crystal & symmetry & functional & magnetic moment per atom [μB/atom] \\
\hline
ramsdellite manganese(IV) oxide & Pnma & r²SCAN & 0.0 \\
orthorhombic Ge1 Y2 & I2$_1$2$_1$2$_1$ & r²SCAN & 0.0 \\